Calculated properties

harmonic transition-state theory on RPBE//rev-vdW-DF2 predicts that (CH₃)₂NNH₂* → N(CH₃)₂* + NH₂* on C₆H₆-precovered Mo(110) (1.7 C₆H₆/nm²) (cell cross-section 1.75 nm^2) (remark: any barrier to entering the layer is left out; may be too fast, as any rise to the separated fragments isn't counted) has a log10 of the reaction probability per collision from the gas (300 °C, if the layer doesn't block it) of -6.5.

RPBE//rev-vdW-DF2 gives the reaction SiH2F* → SiHF* + H* on Co/Si-terminated CoSi2(110) (remark: not checked against measurements) a reaction energy (each species adsorbed separately) of 0.13 eV.

r2SCAN with semicore states gives an O atom (bonded to 1 In, 1 Ga and 1 Zn at 1.83 to 2.15 Å) (the higher in coupling of 2 such) in a-InGaZnO (In:Ga:Zn = 3:2:1) (defect-free quenched configuration #7) (remark: such values missed their lab check; a learned potential made the glass) a quadrupole coupling C_Q of ¹⁷O of 5.88 MHz.

LAK on r2SCAN geometries gives an In atom (bonded to 5 O and 1 H; to 6 O without the defect; 2.13 Å from the defect) at an O vacancy holding one H (charge +1; as H on metal; the missing O was bonded to 4 In; nearest metals In at 2.0 Å, In at 2.3 Å, In at 2.4 Å, In at 2.8 Å and In at 4.0 Å) in amorphous In2O3 (remark: such values missed their lab check, which had only other elements; a learned potential made the glass) a quadrupole coupling C_Q of ¹¹⁵In of -230 MHz.

HSE06 on r2SCAN+rVV10 geometries gives t-phase Hf₀.₅Zr₀.₅O₂ (space group P42/nmc) with 6.25 cation% Si and 6.25 cation% Ce (cell and ions relaxed to zero stress, single Hf₁₄Zr₁₄Si₂Ce₂O₆₄ SQS cell) (remark: the same calculation in r2SCAN+rVV10 missed its lab check; the tetragonal cell is distorted, and is tetragonal only on average) an energy relative to the polar Pca21 phase of -69.1 meV per formula unit.

rev-vdW-DF2 predicts that an ordered monolayer of the thiol C10H5F17S (R-SH → RS* + H*, R = 1H,1H,2H,2H-perfluorodecyl, H* on a surface anion) on adsorbate-free rutile-type TiO₂(110) (Γ = 3.49 molecules nm⁻², 2/cell) (remark: sensitive to the slab's thickness; protons moved, so the layer isn't quite the equation's product) has a number of gauche bonds in the tails of 0 per cell, a mean number of bonds to the surface of 1 per molecule and a mean bond length from the molecule's S to the surface's Ti of 2.60 Å.

r2SCAN on HSE06 geometries predicts that Mn on Ga's site next to a vacancy of Ga in wurtzite GaN in P63mc (charge +2, spin 5/2, about Cs symmetry, nucleus: Ga with 4 N at 1.93 to 1.95 Å, 6.11 Å from the atom with the most spin, mean of 2 alike) (remark: a state with opposed spins is lower; the ground state is unsure) has a quadrupole coupling eQVzz/h of ⁶⁹Ga of 11.6 MHz and a net spin on the atom (in its Voronoi cell) of -0.006 electrons.

r2SCAN meta-GGA predicts that an O atom (bonded to 1 Ga and 3 Zn; 3.33 Å from the defect) at an O vacancy (charge 0; the missing O was bonded to 1 Ga and 3 Zn; nearest metals Zn at 1.6 Å, Zn at 1.6 Å, Zn at 1.9 Å, Ga at 2.2 Å and Ga at 3.2 Å) in non-crystalline Ga-Zn oxide of metal composition Ga:Zn = 1:1 (remark: such values missed their lab check; a learned potential made the glass) has a quadrupole coupling C_Q of ¹⁷O of -2.58 MHz and a field-gradient asymmetry η of 0.80.

r2SCAN meta-GGA gives an In atom (bonded to 6 O; 2.87 Å from the defect) at interstitial H (charge +1; as a hydroxyl; nearest metals Zn at 2.4 Å, Zn at 2.4 Å, In at 2.6 Å, Ga at 2.7 Å and In at 2.9 Å) in a-InGaZnO (In:Ga:Zn = 5:1:6) (remark: such values missed their lab check, which had only other elements; a learned potential made the glass) a quadrupole coupling C_Q of ¹¹⁵In of -99 MHz and a field-gradient asymmetry η of 0.88.

LAK on r2SCAN geometries gives an O atom (bonded to 3 In; 2.13 Å from the defect) at interstitial H (charge +1; as a hydroxyl; nearest metals In at 2.5 Å, In at 2.6 Å, In at 2.6 Å, In at 2.8 Å and In at 3.1 Å) in a-InGaZnO (In:Ga:Zn = 10:1:1) (remark: such values missed their lab check; a learned potential made the glass; includes a lasting rearrangement of the glass) a quadrupole coupling C_Q of ¹⁷O of 2.96 MHz.

PBEsol ΔSCF on r2SCAN+rVV10 geometries gives a Ti atom (bonded to 4 Br, and to O of the surface) of intact adsorbed TiBr4 on (101) face of alpha-cristobalite SiO₂ with 2.4 O-bound trimethylsilyl groups and 2.4 OH groups per square nanometre (surface coverage 0.61 nm⁻²) (remark: its lab check passed, but had no case like this; one of several forms of this termination; its calibration, in a metal, may not carry over; less sure, as electrons probably drifted into a level that the hole pulls down; less sure for a transition metal in a compound) a core-level Ti 2p3/2 binding energy (from the vacuum level of the adsorbate-free surface, calibrated to one measured line) of 462.20 eV.

r2SCAN meta-GGA gives m-HfO₂ (P21/c) with 3.12% S on the anion sublattice (Hf₃₂O₆₂S₂ supercell, cell shape and volume relaxed to zero stress) a mean static permittivity (at fixed strain) of 18.8, a lowest principal static permittivity (at fixed strain) of 15.6, a middle principal static permittivity (at fixed strain) of 19.6 and a highest principal static permittivity (at fixed strain) of 21.3.

r2SCAN on HSE06 geometries gives Tc at the Sn position in rutile SnO₂ (charge +1, spin 1, about C2h symmetry, nucleus: Sn with 6 O at 2.05 to 2.13 Å, 3.2 Å from the atom with the most spin, mean of 2 alike) a net spin on the atom (in its Voronoi cell) of 0.017 electrons.

r2SCAN meta-GGA predicts that an O atom (bonded to 2 Ga; 2.99 Å from the defect) at an O vacancy (charge +2; the missing O was bonded to 2 Ga and 1 Zn; nearest metals Ga at 2.1 Å, Ga at 2.4 Å, Ga at 2.8 Å, Ga at 3.0 Å and Zn at 3.2 Å) in amorphous In-Ga-Zn oxide (In:Ga:Zn = 1:4:1) (remark: such values missed their lab check; a learned potential made the glass; the sign means little, as η is near 1) has a quadrupole coupling C_Q of ¹⁷O of 4.79 MHz and a field-gradient asymmetry η of 0.96.

a mean-field microkinetic model on r2SCAN+rVV10//rev-vdW-DF2 (worse than guessing on published processes) gives thermal ALD of W on W(110) using WCl₅ and HCOOH (doses: 10 Pa for 2 s then 100 Pa for 10 s, with 5 s purges) (remark: this model missed its lab check; saturation is unsure, as dense layers rebuild the surface; no growth of W, with solid WCl3 favoured; that may be false, as this functional puts deposition too far uphill) a net W growth per cycle (200 °C) of 0.00 atoms/nm².

HSE06 hybrid DFT predicts that Sn at the Ga position adjacent to Li at the Ga position in beta-Ga₂O₃ (lowest-energy structure taken separately for each charge) (remark: the supercell may bias an open shell's anisotropy; not checked against measurements) has a lowest principal value of the elastic dipole (positive if it expands the crystal) (charge 0) of 7.4 eV, a middle principal value of the elastic dipole (positive if it expands the crystal) (charge 0) of 10.3 eV and a highest principal value of the elastic dipole (positive if it expands the crystal) (charge 0) of 11.8 eV.

r2SCAN-D4//ωB97X-D3(BJ) gives GaCl₂(hfac) + e⁻ → GaCl₂ + hfac⁻ (gas-phase DEA) (hfac: hexafluoroacetylacetonato) (remark: not checked against measurements) a thermochemical threshold energy at 0 K of 0.31 eV.

r2SCAN+rVV10 on rescaled rev-vdW-DF2 geometries predicts that inward diffusion of F at the Si-terminated hexagonal MoSi2(10-11) surface (the most weakly bound atom of an adsorbed layer of 9.8 F atoms/nm² (7 per cell), with the others left on the surface, from its most stable site up to 2.15 Å deep to that 2.15 to 4.3 Å deep) (remark: not checked against measurements; a whole plane shifted sideways, so it may depend on the slab's size) has an overall barrier (without zero-point energy) of 1.15 eV.

HSE06 hybrid DFT gives Sn on Si's site near the interface of SiO2 on Si0.75Ge0.25(001) strained to Si (layer: amorphous SiO₂, distance from interface 1: 1.1 Å, bonded atoms: 4 O) (remark: one site in one model; a metastable level; this method missed its lab check; includes rebonding) a vertical level above valence band of Si0.75Ge0.25 (charge -2 to -1) of 0.29 eV, a relaxation energy after the vertical transition (charge -2 to -1) of 0.33 eV and a mass-weighted displacement ΔQ between the charge states (-1/-2) of 12.2 amu^½ Å.

r2SCAN with half a core hole predicts that an O atom (neighbours Zn at 1.88 Å (which has 4 O), Zn at 1.99 Å (5 O), Zn at 2.03 Å (5 O), Zn at 2.13 Å (5 O)) in non-crystalline In-Zn oxide of metal composition In:Zn = 1:5 (quenched, defect-free, sample ID 4, 1 eV broadening applied, energy calibrant: measured ZnO peak) (remark: such values missed their lab check; a learned potential made the glass) has an onset of the O K-edge absorption (where the cross-section reaches 0.25 Mb) of 531.44 eV, a centroid of the O K-edge absorption (over 528 to 548 eV) of 538.86 eV, a peak energy of the O K-edge absorption (1st of 3 peaks) of 534.8 eV, a peak energy of the O K-edge absorption (2nd of 3 peaks) of 537.0 eV and a peak energy of the O K-edge absorption (3rd of 3 peaks) of 540.3 eV.

r2SCAN+rVV10 gives yttrium- and fluorine-doped tetragonal Hf₀.₅Zr₀.₅O₂ (space group P42/nmc) with Y on 3.12% of the cation sites and F on 1.56% of the anion sites (cell and ions relaxed to zero stress, single Zr₁₆Hf₁₅YO₆₃F SQS cell) (remark: this method missed its lab check; functionals disagree widely) a mean static permittivity (at fixed strain) of 62.9, a lowest principal static permittivity (at fixed strain) of 18.0, a middle principal static permittivity (at fixed strain) of 82.4 and a highest principal static permittivity (at fixed strain) of 88.5.

LAK on r2SCAN geometries predicts that an O atom (bonded to 1 In and 2 Ga; 3.24 Å from the defect) at an O vacancy holding one H (charge -1; as H on metal; the missing O was bonded to 2 In, 1 Ga and 1 Zn; nearest metals In at 1.7 Å, Ga at 1.8 Å, Zn at 2.3 Å, In at 2.5 Å and Zn at 3.8 Å) in a-InGaZnO (In:Ga:Zn = 4:1:1) (remark: such values missed their lab check; a learned potential made the glass; metals trap two of the electrons, and in HSE06 such forms are almost never as stable as charge +1) has a quadrupole coupling C_Q of ¹⁷O of 5.22 MHz.

r2SCAN meta-GGA predicts that C on N's site next to a vacancy of N in β-Si3N4 in P63/m (on the N site with 3 Si neighbours at a mean 1.73 Å and the N site with 3 Si neighbours at a mean 1.74 Å, net spin 1 μB at charge -1 and 0 μB at charge -2, in a metastable form at charge -2) (remark: the pair isn't bound at some charges; from an extrapolated curve; such barriers missed their lab check, and real ones can be far lower) has a classical capture barrier from the configuration-coordinate curves (hole capture at charge -2) of 1.75 eV.

DD-r2SCAN predicts that S at the O position adjacent to Ag at the Zn position in ZnO (lowest-energy structure taken separately for each charge) (remark: not checked against measurements) has a relaxation volume (charge -1, Fermi level at the valence band top) of 16.7 Å³, a relaxation volume (charge -1, Fermi level at the conduction band bottom) of 14.3 Å³, a slope of the formation energy with tensile biaxial strain in the (001) plane (charge -1, Fermi level at the valence band top) of -151 meV/%, a slope of the formation energy with tensile strain under uniaxial stress along [100] (charge -1, Fermi level at the valence band top, minimum over orientations) of -50 meV/% and a slope of the formation energy with tensile strain under uniaxial stress along [100] (charge -1, Fermi level at the valence band top, maximum over orientations) of -37 meV/%.

rev-vdW-DF2 predicts that a bilayer of GaSe-type Ga2SSe (S-Ga-Ga-Se from the bottom) on GaSe in AbbA CaaC stacking (sites lettered from the bottom, anions in capitals, strained to a common lattice) (remark: not checked against measurements) has a valence band maximum relative to the vacuum above of -5.586 eV and a conduction band minimum relative to the vacuum above of -4.198 eV.

LAK on r2SCAN geometries predicts that Al-doped wurtzite CdSe (P6₃mc) with Al on 1.39% of the Cd sites (2.4×10²⁰ cm⁻³) (regular array of uncharged dopant atoms, r2SCAN+rVV10-optimized cell of the undoped host, spin-orbit effects omitted) (remark: the same calculation in HSE06 missed its lab check) has an optical effective mass along c (undoped host with as many electrons in rigid bands) of 0.252 m_e and an optical effective mass perpendicular to c (undoped host with as many electrons in rigid bands) of 0.278 m_e.

RPBE//rev-vdW-DF2 predicts that the reaction Ir(C2H4)2(acac)* → Ir(C2H4)(acac)* + C2H4* on Ir(111) precovered with 23.0 B per nm² (1.61 nm² cell, acac: acetylacetonate) (remark: the layer has a lower arrangement that the search missed; the search may have missed a lower arrangement of the layer; DFT didn't follow the whole path; the clean surface's value is doubtful; it binds differently on the clean surface) has an energy of the transition state less that on the clean surface, both relative to the gas of -0.10 eV.

HSE06 (partly with r2SCAN force constants) + T-matrix and Boltzmann transport predicts that Pb on Ga's site in ZnInGaO4 in R3m (ordered model, charge +1, no free-carrier scattering, averaged over directions) (remark: the same calculation in r2SCAN missed its lab check on dopants that give free carriers; the defect's scattering is probably a little low; the real, disordered material conducts heat much less well) has a lattice thermal conductivity at 300 K (1e17 defects/cm³) of 24.6 W/(m K), a lattice thermal conductivity at 300 K (1e18 defects/cm³) of 24.5 W/(m K), a lattice thermal conductivity at 300 K (1e19 defects/cm³) of 23.5 W/(m K), a lattice thermal conductivity at 300 K (1e20 defects/cm³) of 18.8 W/(m K) and a lattice thermal conductivity at 300 K (1e21 defects/cm³) of 10.4 W/(m K).

HSE06 hybrid DFT predicts that H at an interstitial site adjacent to Mg at the Zr position in monoclinic ZrO₂ in #14 (charge 0, spin 1/2, about C1 symmetry, nucleus: Zr with 7 O at 2.05 to 2.31 Å, 2.12 Å from the atom with the most spin) (remark: this charge is never the stable one; the isotropic part is numerically unsure by about 3 MHz; the isotropic part lacks core polarization) has an isotropic ⁹¹Zr hyperfine coupling a of 10.3 MHz.

r2SCAN meta-GGA gives interstitial oxygen near the interface between amorphous Al₂O₃ and the underlying amorphous SiO₂ (5.6 Å from interface 1 on the a-SiO₂ side, q = +1: 1 O + 1 Si neighbours, q = -2: 2 Si neighbours) (remark: one site in one model; shallow levels aren't counted) a stable charge with the Fermi level at the VBM of amorphous Al2O3 of 0.00 e and a stable charge with the Fermi level at the CBM of amorphous Al2O3 of -2 e.

r2SCAN-D4//ωB97X-D3(BJ) gives the gas-phase protolysis TaH3Cp2 + CH3C(O)OH → TaH3(CH3C(O)O)Cp + CpH (remark: the same calculation in ωB97M-V missed its lab check on transition metals' reaction enthalpies) a reaction enthalpy at 298 K of 62.1 kJ/mol.

r2SCAN meta-GGA predicts that P trapped at a vacancy of W in WSi2 in I4/mmm (P next to 7 Si and 1 W) (remark: not checked against measurements) has a binding energy of interstitial P to the vacancy (positive if they attract, without zero-point energy) of 4.42 eV and a binding energy of interstitial P to the vacancy (positive if they attract, with zero-point energy) of 4.44 eV.